First-principles data

We ran a collision-limit estimate on PBE0-D3(BJ) on the gas-phase reaction YCp3(NHMe2) → YCp3 + HNMe2 (remark: not checked against measurements) and found that its maximum possible log10 k∞ at 200 °C, k∞ in s⁻¹ is 10.8, its maximum possible log10 k∞ at 300 °C, k∞ in s⁻¹ is 12.1 and its maximum possible log10 k∞ at 400 °C, k∞ in s⁻¹ is 13.0.